PBEsol + Boltzmann transport with a constant mean free path run on Zr3Al4C6 in R-3m, r2SCAN structure (remark: the same calculation in r2SCAN missed its lab check; a component's sign depends on the scattering that is assumed; may not be converged; so anisotropic that a polycrystal's value can lie far from the mean) finished: 295 K ordinary Hall coeff. (low field, B along a, − for electrons, + for holes) = 9.81 ×10⁻¹⁰ m³/C, low-field ordinary Hall coefficient R_H at 295 K for B ∥ c = 2.38 ×10⁻¹⁰ m³/C, orientationally averaged weak-field ordinary Hall coefficient at 295 K = 7.33 ×10⁻¹⁰ m³/C
PBEsol run on Σ9 (110) twist grain boundary in bcc Ta (remark: the same calculation in r2SCAN missed its lab check) finished: GB energy = 0.602 J/m^2
dielectric-dependent range-separated hybrid r²SCAN run on an adatom of Li on free-standing monolayer 2H-MoTe2 (remark: such values missed their lab check) finished: (+1/0) CTL above the VBM = 1.22 eV, (+1/0) CTL below the CBM = 0.68 eV, vacuum-referenced (+1/0) charge transition level = -4.18 eV
harmonic transition-state theory on optB88-vdW//rev-vdW-DF2 run on H transfer from CH3CH2OH* to Me-amd* to form HMe-amd* and CH3CH2O* on Ru(0001), HMe-amd: N,N'-dimethylacetamidine, Me-amd: N,N'-dimethylacetamidinate (remark: the same calculation in rev-vdW-DF2 missed its lab check on barriers) finished: log10 of the forward rate constant in s⁻¹ at 200 °C, per site at unit coverages = 10.6, log10 of the forward rate constant in s⁻¹ at 300 °C, per site at unit coverages = 10.8, log10 of the forward rate constant in s⁻¹ at 400 °C, per site at unit coverages = 10.9, log10 of the reverse reaction rate per site in s⁻¹ at unit coverages and 300 °C = 9.7
ωB97X-D3(BJ) run on gaseous InEt, name: ethylindium finished: distance from central In to ligand C = 2.227 Å
scalar-relativistic MP2 run on isolated system of one neutral scandium atom and one neutral technetium atom, zero of energy at infinitely separated atoms, lowest electronic state obtained (remark: not checked against measurements; far from CCSD(T), as second order isn't enough) finished: two-body interaction energy at 1.3 Å separation = 17.72 eV, two-body interaction energy at 1.4 Å separation = 7.561 eV, two-body interaction energy at 1.5 Å separation = 1.485 eV, two-body interaction energy at 1.6 Å separation = -1.836 eV
LAK on r²SCAN geometries run on InGaZnO4 with an amorphous structure, In atom (bonded to 5 O; 2.11 Å from the defect) at an O vacancy (charge +2; the missing O was bonded to 2 In and 1 Zn; nearest metals In at 2.0 Å, In at 2.1 Å, Zn at 2.8 Å, Zn at 3.5 Å and Ga at 3.6 Å) (remark: such values missed their lab check, which had only other elements; a learned potential made the glass; includes a lasting rearrangement of the glass) finished: ¹¹⁵In nuclear quadrupole coupling constant (C_Q) = 264 MHz
PBEsol ΔSCF on r²SCAN+rVV10 geometries run on 2×1-reconstructed Si(100) slab with both atoms of every dimer singly Cl-terminated, O atom (in O2S; bonded to S, and to Si of the surface) of reacted SO2 (inserted into a surface Si-Si bond), 0.85 nm⁻² coverage (remark: its lab check passed, but had no case like this; other products may be lower) finished: O 1s core ionization energy (relative to the vacuum level of the surface with no adsorbate, calibrated using one experimental peak) = 537.44 eV
rev-vdW-DF2 run on SiIN(CH3)2(ads) on TaSi2(10-12) with Si termination finished: shortest interfacial N–Si bond, adsorbate N to surface Si = 1.95 Å, shortest bond between an Si atom of the adsorbate and an Si atom of the surface = 2.49 Å, shortest interfacial Si–Ta bond, adsorbate Si to surface Ta = 2.61 Å, intra-adsorbate C–N bond length = 1.48 Å, intra-adsorbate N–Si bond length = 1.93 Å, intra-adsorbate Si–I bond length = 2.55 Å
ωB97X-D3(BJ) run on the gas-phase oxidative addition PtCl2(CO) + H2 → PtH2Cl2(CO) finished: Hirshfeld charge of Pt in the first reactant = 0.41 e, reacting H–H bond distance in reactant 2 = 0.76 Å, Mayer bond index of the reacting H–H bond of the second reactant = 1.00
optB88-vdW//r²SCAN+rVV10 run on TiN(111) with a full monolayer of O at the next-layer N lattice sites and 1/3 ML H bonded to O, reaction Ru(tmm)(CO)3 → Ru(tmm)(CO)2* + CO (Ru(tmm)(CO)3 = tricarbonyl(trimethylenemethane)ruthenium) at a full inhibitor layer of trimethoxy(propyl)silane (bound by Si(nPr)(OMe)3 + H* → SiC5H13O2* + CH4O; 1.8 per nm²), A = 1.62 nm² per cell (remark: not checked against measurements) finished: reaction energy from the separated reactants to the adsorbed products = 1.42 eV
r2SCAN run on AlN, complex of a C substitutional on N and a Si substitutional on Al, charge state 0 (remark: such values missed their lab check, which had only other elements) finished: Al 2p BE(defective) − BE(pristine), initial state only, 2-atom mean for the lower-valued of 2 kinds of site at 2.4 Å from the defect centre = -0.49 eV, Al 2p BE shift vs. defect-free bulk in the initial-state approximation (single atom 2.4 Å from the defect centre, higher-valued of 2 environments at this distance) = -0.43 eV, initial-state Al 2p BE shift vs. pristine bulk (one atom, 2.9 Å from defect center) = 0.20 eV, initial-state Al 2p core-level binding-energy shift relative to the perfect crystal, averaged over 4 atoms 3.2 Å from the defect center = 0.18 eV, initial-state Al 2p core-level binding-energy shift relative to the perfect crystal, averaged over 2 atoms 3.6 Å from the defect center = 0.15 eV
transition-state theory on r²SCAN+rVV10 run on OH-terminated amorphous TiO2 (4.1 OH nm⁻²), reaction O-H* + Hf(MeCp)2Me2 → O-Hf(MeCp)2Me* + CH4 (Hf(MeCp)2Me2 = dimethylbis(methylcyclopentadienyl)hafnium), 1.46 nm² periodic slab, gas held at 10 Pa (remark: not checked against measurements; one patch of a glass that a learned potential made) finished: Arrhenius activation energy for desorption of the gaseous product at 250 °C = 0.18 eV, lg(A/s⁻¹), desorption of the gaseous product, T = 250 °C = 12.9, log10 of the desorption rate constant of the gaseous product in s⁻¹ at 250 °C = 11.2
r²SCAN+rVV10 run on tetragonal (P42/nmc) Hf0.5Zr0.5O2 with Ba on 6.25% of the cation sites and compensating vacancies on 3.12% of the O sites, clamped to the polar phase's (111) plane at +2% biaxial strain, in its own lowest orientation, one quasi-random Hf15Zr15Ba2O62 cell (remark: the tetragonal cell is distorted, and is tetragonal only on average) finished: average volume per cation = 34.94 Å^3, in-plane film stress, averaged over the two in-plane directions (tensile > 0) = 5.0 GPa
rev-vdW-DF2 run on WAl5(10-12) surface in P6_322, #182, outer planes as cut: AlW/Al2/AlW/Al2 at depths of 0.0/0.5/1.0/1.5 Å (remark: not checked against measurements) finished: γ_surf (at mid-range chemical potentials) = 2.33 J/m^2, γ_surf (Al-poor limit) = 2.27 J/m^2, γ_surf (Al-rich limit) = 2.38 J/m^2
B2GP-PLYP-D3(BJ)//ωB97X-D3(BJ) run on gaseous TaOCl3, name: trichlorooxotantalum (remark: not checked against measurements) finished: vertical IP = 12.26 eV, adiabatic ionisation potential (AIP) = 11.57 eV, vertical electron affinity (VEA) = 1.05 eV, AEA = 1.46 eV, negative-ion vertical detachment energy = 2.02 eV